{"formula": "AgPd3Ca2As4", "sg": "No. 115", "case": "substitutional magnesium on the silver site, on 1 of 4 sublattice sites", "xc": "GGA-PBEsol", "near-Fermi-level density of states (DOS, window half-width ≈ 0.4 eV) [states/eV per atom]": 0.348}
{"formula": "Ag2Pd4La", "sg": "No. 139", "case": "neutral vacant silver site, supercell of 28 atoms", "xc": "r²SCAN", "near-Fermi-level density of states (DOS, window half-width ≈ 0.4 eV) [states/eV per atom]": 0.391}
{"formula": "AgNb3", "sg": "No. 225", "xc": "GGA-PBEsol", "near-Fermi-level density of states (DOS, window half-width ≈ 0.4 eV) [states/eV per atom]": 0.979, "isotropic shear modulus μ (Hill approximation) [GPa]": 37.34, "Hill-averaged Young's modulus [GPa]": 104.7, "mixing enthalpy (reference states: Nb and Ag, both in space group Im-3m) [meV per atom]": 257.5, "isotropic Poisson ratio (VRH)": 0.402, "polycrystalline longitudinal sound velocity [km/s]": 4.960}
{"formula": "Pt2PdAu9", "sg": "P4/mmm", "case": "Zn substituting for Au (site 2 of 4), 1 in 18", "xc": "BEEF-vdW", "near-Fermi-level density of states (DOS, window half-width ≈ 0.4 eV) [states/eV per atom]": 0.347}
{"formula": "Cu2IrO5", "sg": "No. 15", "case": "substitutional selenium on the oxygen site (2-fold site), on 1 of 30 sublattice sites", "xc": "r²SCAN", "near-Fermi-level density of states (DOS, window half-width ≈ 0.4 eV) [states/eV per atom]": 0.626}
{"formula": "GaNiPt2", "sg": "No. 123", "case": "substitutional copper on the platinum site, on 1 of 16 sublattice sites", "xc": "r²SCAN", "near-Fermi-level density of states (DOS, window half-width ≈ 0.4 eV) [states/eV per atom]": 0.753}
{"formula": "Co7Ti4Ge6", "sg": "No. 229", "case": "substitutional aluminum on the cobalt site (6-fold site), on 1 of 14 sublattice sites", "xc": "SCAN+rVV10", "near-Fermi-level density of states (DOS, window half-width ≈ 0.4 eV) [states/eV per atom]": 0.762}
{"formula": "AlFe2Mn", "sg": "No. 225", "case": "substitutional gold on the aluminum site, on 1 of 8 sublattice sites", "xc": "r²SCAN", "remark": "not the ground state", "near-Fermi-level density of states (DOS, window half-width ≈ 0.4 eV) [states/eV per atom]": 0.924, "near-EF spin polarization [%]": -48.60, "total magnetic moment per cell [μB]": 63.93, "maximum local spin moment [μB]": 2.970}
{"formula": "ordered Hf2In0.5Ga0.5", "sg": "No. 124", "xc": "r2SCAN+SOC", "near-Fermi-level density of states (DOS, window half-width ≈ 0.4 eV) [states/eV per atom]": 0.947}
{"formula": "Zn7PtSr2", "sg": "No. 21", "case": "substitutional gold on the zinc site (site 4 of 5), on 1 of 21 sublattice sites", "xc": "vdW-DF2", "near-Fermi-level density of states (DOS, window half-width ≈ 0.4 eV) [states/eV per atom]": 0.448}
{"formula": "BaCa3Sr4Cd8", "sg": "R3m", "xc": "r²SCAN", "remark": "doubtful", "near-Fermi-level density of states (DOS, window half-width ≈ 0.4 eV) [states/eV per atom]": 0.770}
{"formula": "ZrHfS3Te", "sg": "No. 164", "case": "neutral vacant zirconium site, supercell of 36 atoms", "xc": "r²SCAN", "near-Fermi-level density of states (DOS, window half-width ≈ 0.4 eV) [states/eV per atom]": 0.143}